BaMgZnGa₂ (space group #22) | vdW-DF-cx (remark: doubtful: it includes the strain energy of another functional's geometry) | energy per atom referenced to the I4̄m2 atomic arrangement -2.317 meV/atom
RhNiSi₃Ge (space group #10) | PBEsol+DMFT | max. long-lived d moment (PM state) 0.038 μ_B | largest instantaneous d-shell moment m_inst 1.129 μ_B | mass enhancement m*/m 1.040
Hf₂Ti₂IrCu (space group #123), biaxially strained by -3.6% in the (001) plane, cell otherwise fixed | r²SCAN | mean nearest-neighbour (NN) spacing 2.699 Å | smallest first-neighbour distance of iridium 2.645 Å | longest Ir bond length in the first coordination shell 2.645 Å
B2 IrAl, +1.5% strain applied along the [001] axis | r²SCAN (remark: doubtful: the average over energy may be far from the value at the Fermi level itself, and can even change the other way) | density of states within about 0.2 eV of the Fermi energy 0.310 states/eV per atom
CaCrIrGe2 (space group I-4m2) | DFT-LDA (remark: without LO-TO splitting) | maximum zone-center phonon frequency (no LO-TO splitting) 286 1/cm
Ta₅Ru (space group #12), under biaxial strain of -1.5% in the (001) plane | r²SCAN | longest Ta bond length in the first coordination shell 3.363 Å | relative change in the (001) interplanar spacing 1.515 %
cubic MoC | GGA-PBEsol | density of states within about 0.2 eV of the Fermi energy 0.642 states/eV per atom | average vF 5.743 10⁵ m/s | energy relative to the WC-type phase 296.6 meV/atom
sigma-Ta2Al (space group P42/mnm), +2.4% biaxial strain in the (001) plane | r²SCAN | density of states within about 0.4 eV of the Fermi energy 0.600 states/eV per atom | strain energy 21.19 meV/atom | mean in-plane stress σ∥ (positive = tensile) 8.152 GPa